Simulation summary

## atomic N adsorbed on clean Ag(111), 0.87 adsorbates per nm²
r2SCAN+rVV10 results
shortest bond from adsorbate N to surface Ag: 2.07 Å